Simulation summary

When Sc3TiN4 (Pm-3m) (+2% uniaxial strain along [111]) is calculated with PBEsol, the ΔE vs. the undeformed cell is 5.597 meV/atom and the uniaxial stress (tension positive) is 8.514 GPa.
We ran PBEsol on Ag12Sn3Sb (Pmm2) (+1.5% uniaxial strain along [100], other dimensions held) and found that its theoretical energy band gap is 0.00 eV.